Task: estimate the DFT (r2SCAN) result for interstitial H near the interface of nitrided SiO2 on Si0.75Ge0.25(110) strained to Si (0.5 Å into the amorphous SiO2 from interface 1, bonded to 1 N at charge +1, bonded to 1 Si at charge -1) (remark: one site in one model; one charge is only metastable; the same calculation in HSE06 missed its lab check).
Answer: ε(+1/-1) − E_VBM, Si₀.₇₅Ge₀.₂₅ 0.73 eV